{"formula": "AgNi₃In", "sg": "P-1, triclinic", "xc": "r2SCAN", "net moment [μB per atom]": 0.20}
{"formula": "CoIrCuZn", "sg": "F-43m, cubic", "xc": "PBEsol", "volume [Å³ per atom]": 12.4}
{"formula": "ilmenite-type ZnSiO₃", "sg": "R-3, rhombohedral", "xc": "PBEsol", "calculated band gap [eV]": 3.85}
{"formula": "ScAg3As2O8", "sg": "C2/m", "case": "+2.4% biaxial strain in the (100) plane, other dimensions held", "xc": "PBEsol", "energy relative to the unstrained cell [meV/atom]": 8.285, "mean in-plane stress, positive in tension [GPa]": 4.314}
{"formula": "Rb₃Na₃Cd₆AsP₅", "sg": "P31m, trigonal", "xc": "PBEsol", "remark": "doubtful: the gap is so narrow that the bands may be inverted", "mean electron mass [electron masses]": 0.04}
{"formula": "C₂₈H₁₀F₈Se₄", "sg": "P2₁/c, monoclinic", "xc": "rVV10", "remark": "doubtful", "mean electron mass [electron masses]": 3.88}
{"formula": "MnFe2Cd", "sg": "P4/mmm", "xc": "PET-OMat-S (machine-learned potential)", "elastic constant C44 [GPa]": 55.42, "Poisson's ratio (Hill average)": 0.319}
{"formula": "Ca3CdO4", "sg": "Pmmm", "xc": "EV93", "mean electron mass [electron masses]": 0.39}
{"formula": "CdMgSTe", "sg": "I-4m2, tetragonal", "case": "at 4 GPa", "xc": "HSE06", "remark": "doubtful: the average over energy may be far from the value at the Fermi level itself, and can even change the other way", "density of states within about 0.2 eV of the Fermi level [states/eV per atom]": 0.025}
{"formula": "Sn₂BiSbTe₅", "sg": "P1, triclinic", "xc": "TM", "remark": "doubtful: it includes the strain energy of another functional's geometry", "energy of formation [eV per atom]": -0.19}
{"formula": "Sr₂CuZn₂Sb₃", "sg": "P6₃/mmc, hexagonal", "case": "at 1.5 GPa", "xc": "r2SCAN", "volume [Å³ per atom]": 26.1}
{"formula": "Ga₃Al₂P₂Sb₃", "sg": "I-4m2, tetragonal", "case": "strained +3% in shear between [110] and [001]", "xc": "HSE06", "mean distance to the nearest neighbour [Å]": 2.497, "shortest distance from Al to its first shell of neighbours [Å]": 2.424, "longest distance from Al to its first shell of neighbours [Å]": 2.636}